{"formula": "Cs3RbTe2", "sg": "P-4m2", "case": "+1.5% biaxial strain in the (001) plane, other dimensions held", "xc": "GGA-PBEsol", "energy relative to the unstrained cell [meV/atom]": 2.007, "mean in-plane stress, positive in tension [GPa]": 0.378}
{"formula": "SrLu2S2H4", "sg": "I4/mmm", "case": "+1% uniaxial strain along [100], other dimensions held", "xc": "LDA", "energy relative to the unstrained cell [meV/atom]": 0.670, "uniaxial stress, positive in tension [GPa]": 1.739}
{"formula": "Sc2ZrPdPt2", "sg": "C2/c, monoclinic", "case": "+2% biaxial strain in the (001) plane, other dimensions held", "xc": "SevenNet-0 (machine-learned potential)", "energy relative to the unstrained cell [meV/atom]": 13.10, "mean in-plane stress, positive in tension [GPa]": 5.071}
{"formula": "Sc2S2Te", "sg": "Immm, orthorhombic", "case": "+3% biaxial strain in the (100) plane", "xc": "GGA-PBEsol", "energy relative to the unstrained cell [meV/atom]": 15.85, "mean in-plane stress, positive in tension [GPa]": 3.311}
{"formula": "Al3P2As", "sg": "I-4m2, tetragonal", "case": "+1% biaxial strain in the (110) plane", "xc": "LDA", "energy relative to the unstrained cell [meV/atom]": 1.560, "mean in-plane stress, positive in tension [GPa]": 1.198}
{"formula": "Ca2CuO3", "sg": "Immm, orthorhombic", "case": "+1% uniaxial strain along [001]", "xc": "PET-MAD-S 1.6 (machine-learned potential)", "energy relative to the unstrained cell [meV/atom]": 0.791, "uniaxial stress, positive in tension [GPa]": 2.031}
{"formula": "Y5InN6", "sg": "P2/m", "case": "+2.4% biaxial strain in the (010) plane", "xc": "PET-OMat-S (machine-learned potential)", "energy relative to the unstrained cell [meV/atom]": 15.89, "mean in-plane stress, positive in tension [GPa]": 7.209}
{"formula": "CsLiSnBr4Cl2", "sg": "C2, monoclinic", "case": "-3% biaxial strain in the (001) plane", "xc": "r²SCAN", "energy relative to the unstrained cell [meV/atom]": 5.193, "mean in-plane stress, positive in tension [GPa]": -0.814}